| compound | system | functional | remark | result |
|---|---|---|---|---|
| Al-doped Si3Ge (P-4m2, 0.521% of Si sites substituted, 1.9×10²⁰ cm⁻³) | ordered alloy, periodic array of neutral dopants, site beside 2 Si and 2 Ge, at the undoped r2SCAN lattice, site symmetry mm2, no spin-orbit coupling | TASK on r2SCAN geometries | not checked against measurements; another form is close in energy, and other methods may prefer it | shift of the valence band edge on doping (aligned at the host's cores) 0.045 eV; spectral weight kept by the valence band edge 94 %; share of the valence band edge on Al 1.0 %; shift of the conduction band edge on doping (aligned at the host's cores) 0.014 eV; spectral weight kept by the conduction band edge 100 %; share of the conduction band edge on Al 0.2 % |
| heavily I-doped In2O3 (Ia-3) with 2.08% substitution on the O sublattice (9.5×10²⁰ cm⁻³) | periodic array of neutral dopants, at the undoped r2SCAN lattice, no spin-orbit coupling | HSE06 on r2SCAN geometries | not checked against measurements | shift of the valence band edge on doping (aligned at the host's cores) -0.047 eV; spectral weight kept by the valence band edge 92 %; share of the valence band edge on I 3.4 %; shift of the conduction band edge on doping (aligned at the host's cores) -0.077 eV; spectral weight kept by the conduction band edge 96 %; share of the conduction band edge on I 1.5 % |
| bulk SiGe (F-43m) in which Be substitutes for 6.25% of the Ge (N_Be = 1.5×10²¹ cm⁻³) | ordered alloy, periodic array of neutral dopants, at the undoped r2SCAN lattice, no spin-orbit coupling | LAK on r2SCAN geometries | not checked against measurements | shift of the valence band edge on doping (aligned at the host's cores) 0.303 eV; spectral weight kept by the valence band edge 94 %; share of the valence band edge on Be 5.3 %; shift of the conduction band edge on doping (aligned at the host's cores) 0.173 eV; spectral weight kept by the conduction band edge 98 %; share of the conduction band edge on Be 0.6 % |
| InGaZnO4 (R3m) with Si on 4% of the Zn sites (4.9×10²⁰ cm⁻³) | crystal with Ga and Zn in separate layers, periodic array of neutral dopants, at the undoped r2SCAN lattice, site symmetry m, no spin-orbit coupling | r2SCAN | not checked against measurements | shift of the valence band edge on doping (aligned at the host's cores) -0.014 eV; spectral weight kept by the valence band edge 82 %; share of the valence band edge on Si 0.0 %; shift of the conduction band edge on doping (aligned at the host's cores) -0.046 eV; spectral weight kept by the conduction band edge 99 %; share of the conduction band edge on Si 0.2 % |
| heavily doped ZnTe (F-43m) with 1.56% substitution of Zn by Na ([Na] = 2.8×10²⁰ cm⁻³) | periodic array of neutral dopants, at the undoped r2SCAN+rVV10 lattice, no spin-orbit coupling | LAK on r2SCAN geometries | not checked against measurements | shift of the valence band edge on doping (aligned at the host's cores) 0.049 eV; spectral weight kept by the valence band edge 93 %; share of the valence band edge on Na 0.1 %; shift of the conduction band edge on doping (aligned at the host's cores) 0.027 eV; spectral weight kept by the conduction band edge 96 %; share of the conduction band edge on Na 0.0 % |
| MoSe2 (2H polytype, P63/mmc) containing 6.7×10²⁰ Te atoms per cm³ on 2.08% of its Se lattice sites | bulk layered crystal, periodic array of neutral dopants, at the undoped r2SCAN+rVV10 lattice, no spin-orbit coupling | r2SCAN on r2SCAN+rVV10 geometries | not checked against measurements | shift of the valence band edge on doping (aligned at the host's cores) 0.003 eV; spectral weight kept by the valence band edge 100 %; share of the valence band edge on Te 0.6 %; shift of the conduction band edge on doping (aligned at the host's cores) -0.015 eV; spectral weight kept by the conduction band edge 96 %; share of the conduction band edge on Te 1.1 % |
| GaAs (F-43m) with P on 1.56% of the As sites (3.4×10²⁰ cm⁻³) | periodic array of neutral dopants, at the undoped r2SCAN lattice, no spin-orbit coupling | LAK on r2SCAN geometries | not checked against measurements | shift of the valence band edge on doping (aligned at the host's cores) -0.007 eV; spectral weight kept by the valence band edge 100 %; share of the valence band edge on P 0.9 %; shift of the conduction band edge on doping (aligned at the host's cores) -0.002 eV; spectral weight kept by the conduction band edge 100 %; share of the conduction band edge on P 0.9 % |
| MoS2 (2H polytype, P63/mmc) containing 5.8×10²⁰ Ta atoms per cm³ on 3.12% of its Mo lattice sites | bulk layered crystal, periodic array of neutral dopants, at the undoped r2SCAN+rVV10 lattice, no spin-orbit coupling | r2SCAN on r2SCAN+rVV10 geometries | not checked against measurements | shift of the valence band edge on doping (aligned at the host's cores) 0.059 eV; spectral weight kept by the valence band edge 96 %; share of the valence band edge on Ta 2.1 %; shift of the conduction band edge on doping (aligned at the host's cores) 0.026 eV; spectral weight kept by the conduction band edge 97 %; share of the conduction band edge on Ta 0.3 % |
| Ti-doped Si3Ge (P-4m2, 2.08% of Si sites substituted, 7.5×10²⁰ cm⁻³) | ordered alloy, periodic array of neutral dopants, site beside 2 Si and 2 Ge, at the undoped r2SCAN lattice, no spin-orbit coupling | TASK on r2SCAN geometries | not checked against measurements | shift of the valence band edge on doping (aligned at the host's cores) -0.127 eV; spectral weight kept by the valence band edge 90 %; share of the valence band edge on Ti 13 %; shift of the conduction band edge on doping (aligned at the host's cores) 0.063 eV; spectral weight kept by the conduction band edge 89 %; share of the conduction band edge on Ti 1.0 % |
| ZnTe (F-43m) with As on 3.12% of the Te sites (5.6×10²⁰ cm⁻³) | periodic array of neutral dopants, at the undoped r2SCAN+rVV10 lattice, no spin-orbit coupling | r2SCAN | not checked against measurements | shift of the valence band edge on doping (aligned at the host's cores) 0.070 eV; spectral weight kept by the valence band edge 97 %; share of the valence band edge on As 3.9 %; shift of the conduction band edge on doping (aligned at the host's cores) 0.014 eV; spectral weight kept by the conduction band edge 99 %; share of the conduction band edge on As 1.8 % |
| bulk BP (F-43m) in which Si substitutes for 6.25% of the B (N_Si = 2.7×10²¹ cm⁻³) | periodic array of neutral dopants, at the undoped r2SCAN lattice, no spin-orbit coupling | HSE06 on r2SCAN geometries | not checked against measurements | shift of the valence band edge on doping (aligned at the host's cores) -0.085 eV; spectral weight kept by the valence band edge 99 %; share of the valence band edge on Si 2.5 %; shift of the conduction band edge on doping (aligned at the host's cores) -0.265 eV; spectral weight kept by the conduction band edge 98 %; share of the conduction band edge on Si 5.9 % |
| GaAlAs2 (P-4m2) with O on 3.12% of the As sites (6.8×10²⁰ cm⁻³) | ordered alloy, periodic array of neutral dopants, at the undoped r2SCAN lattice, site symmetry m, no spin-orbit coupling | r2SCAN | not checked against measurements; another form is close in energy, and other methods may prefer it | shift of the valence band edge on doping (aligned at the host's cores) -0.077 eV; spectral weight kept by the valence band edge 89 %; share of the valence band edge on O 1.0 %; spin splitting of the valence band edge (minority minus majority) 0.014 eV |